Calculated properties

The (11-20) surface of Ga2AsBi [R3m] (10.5 Å film) was studied in DFT-PBE, where its ionization potential equals 4.3 eV.